We ran GGA-PBE on W₃MoTe₈ (Pmm2) (remark: doubtful: it includes the strain energy of another functional's geometry) and found that its heat of formation is -0.05 eV atom⁻¹.
When LaZnTl (P6₃/mmc) is calculated with GGA-PBEsol, the heat of formation is -0.39 eV atom⁻¹.